clean (0001) surface of cobalt, surface Co atom (bonded to 9 Co, and to Ga of the adsorbate; 0.2 Å above the adsorbate-free surface's top heavy atom; one of 3 alike) beside intact adsorbed GaEt3, coverage 1.19 × 10¹⁴ cm⁻² by PBEsol ΔSCF on r2SCAN+rVV10 geometries (remark: its lab check passed, but had no case like this; its calibration, in a metal, may not carry over; at best metastable, as a reacted form is lower; about the mean of a spin-split line) → EB(Co 2p3/2) (EF = 0, calibrated to one experimental line) 778.18 eV
adsorbate-free (111) surface of CoSi2 with Si/Co/Si as its top three atomic layers, surface Co atom (bonded to 7 Si, and to O and Ru of the adsorbate; 0.7 Å below the adsorbate-free surface's top heavy atom) beside reacted RuO4 (split into O3Ru (on Co and Si) and O (on Co and Si)), coverage 0.91 × 10¹⁴ cm⁻² by PBEsol ΔSCF on r2SCAN+rVV10 geometries (remark: its lab check passed, but had no case like this; its calibration, in a metal, may not carry over; other products may be lower) → EB(Co 2p3/2) (EF = 0, calibrated to one experimental line) 778.15 eV
clean (110) surface of copper, Co atom (in C6H5CoO; bonded to 6 C, and to 4 Cu of the surface) of the adsorbed product of the step CoCp(CO)2 → Co(C5H5)(CO)* + CO*, coverage 0.93 × 10¹⁴ cm⁻² by PBEsol ΔSCF on r2SCAN+rVV10 geometries (remark: its lab check passed, but had no case like this; its calibration, in a metal, may not carry over; the product may have lower forms; less sure for a transition metal in a compound) → EB(Co 2p3/2) (EF = 0, calibrated to one experimental line) 778.48 eV